DFT results

| Crystal | Space group | Case | Method | Theoretical band gap [eV] |
|---|---|---|---|---|
| MgLaScO4 | Aem2 | on the lattice of MgLaLuO4 | SCAN | 3.79 |
| Ca2CrO3I | P4/nmm | - | rVV10 | 0.85 |